DFT results

Calculations on MgCdScN (space group #10) with AM05 yield a N(E) within ~0.4 eV of E_F of 0.747 states/eV per atom.

Calculations on UVC2 (space group #62) (+2.25% [001] uniaxial strain, lateral dimensions fixed) with rMS-RPBEl yield a N(E) within ~0.4 eV of E_F of 0.990 states/eV per atom.

With HSE, we obtain for K2ZrTaN6 (space group #123) (P4/mmm chemical order, 67% hetero-pairs) a N(E) within ~0.4 eV of E_F of 0.820 states/eV per atom.

Calculations on Cu2NI (space group #187) with GGA-PBEsol yield a N(E) within ~0.4 eV of E_F of 0.407 states/eV per atom.

With GGA-PBEsol, we obtain for MgCdRh8Zn4Ge2 (space group I4/mmm) a N(E) within ~0.4 eV of E_F of 0.350 states/eV per atom, an arithmetic mean of the Voigt and Reuss shear moduli of 85.37 GPa, an E_VRH of 222.8 GPa, a c11 of 284.8 GPa, a c12 of 151.1 GPa and a c13 of 146.0 GPa.

With r²SCAN, we obtain for SrCaIr2O6 (space group #12) a N(E) within ~0.4 eV of E_F of 0.317 states/eV per atom, a spin polarization near the Fermi level of -32.82 %, an arithmetic mean of the Voigt and Reuss shear moduli of 81.41 GPa, an E_VRH of 211.3 GPa, a highest spin moment of any atom of 0.502 μ_B and an isotropic Poisson ratio (VRH) of 0.298.

Calculations on LuPdAl (space group #62) (uniaxial strain ε = +1.5% along [001]) with r²SCAN yield a N(E) within ~0.4 eV of E_F of 0.430 states/eV per atom, a strain energy of 1.033 meV/atom and a σ (uniaxial, tension positive) of 1.156 GPa.

Calculations on Mn4CoPd15 (space group #123) (using the Mn4CoNi15 cell parameters) with r²SCAN yield a N(E) within ~0.4 eV of E_F of 0.700 states/eV per atom, a spin polarization near the Fermi level of 4.98 % and a highest spin moment of any atom of 3.667 μ_B.

With HSE, we obtain for NbTa5Mo6 (space group Immm) (at 9 GPa) a N(E) within ~0.4 eV of E_F of 0.589 states/eV per atom.

With vdW-DF-cx, we obtain for Ir2BC (space group #187) a N(E) within ~0.4 eV of E_F of 0.440 states/eV per atom.

Calculations on MnPd8 (space group I4/mmm) (no spin) with HSE yield a N(E) within ~0.4 eV of E_F of 0.772 states/eV per atom and a ΔE vs. FM start of 4507 meV per Mn atom.

With GGA-PBEsol, we obtain for Ca7Bi3O2 (space group #139) a N(E) within ~0.4 eV of E_F of 0.427 states/eV per atom, an arithmetic mean of the Voigt and Reuss shear moduli of 23.33 GPa, an E_VRH of 59.44 GPa, a c11 of 89.08 GPa, a c12 of 34.43 GPa and a c13 of 35.95 GPa.